Computed values

Task: estimate the r²SCAN result for triclinic ordered Hf2.5Ti1.5CN2 in No. 1.
Answer: calculated density 10.48 g/cm3, average nearest-neighbor distance 2.164 Å, lattice parameter a 6.022 Å, length of lattice vector b 6.110 Å, cell length c 6.265 Å and average distance between Hf and its 4 nearest neighbours 2.223 Å